Computed values

PET-OMAD-S (machine-learned potential) gives ordered CdSe<sub>0.25</sub>Te<sub>0.75</sub> (#156) an atomic volume of 32.7 Å3/atom. DFT (LDA) gives Mo<sub>3</sub>TaSeTe<sub>7</sub> (#156) an atomic volume of 23.8 Å3/atom.